The (100) surface of Ag3AsS4 [I-42m] (11.3 Å film) was studied in DFT-LDA, where its electron affinity (EA) equals 4.93 eV.